{"formula": "Si0.5Ge0.5(100) (2×1), H-capped on every dimer atom, with 4.9 nm⁻² of the H exchanged for Cl", "case": "recoil ejection of GeCl from the surface, Ge at z_top − 2.06 Å (z_top = highest atom), GeCl kicked as one unit along the outward normal, bonded to the surface via 2 Ge-Ge and 1 Ge-Si, A = 1.22 nm², T = 0 K, 7.038 eV recoil, single trajectory", "xc": "r2SCAN molecular dynamics", "GeCl center-of-mass kinetic energy along the surface normal at 16.19 fs [eV]": 6.11, "GeCl center-of-mass kinetic energy along the surface normal at 31.59 fs [eV]": 4.44, "GeCl center-of-mass kinetic energy along the surface normal at 51.39 fs [eV]": 2.91, "GeCl center-of-mass kinetic energy along the surface normal at 75.59 fs [eV]": 2.09, "GeCl center-of-mass kinetic energy along the surface normal at 101.99 fs [eV]": 1.57, "GeCl center-of-mass kinetic energy along the surface normal at 134.99 fs [eV]": 1.06}